Computed values

Task: estimate the HSE06+D3 result for AgIn3As2Te2 (space group P-4m2).
Answer: theoretical band gap 0.56 eV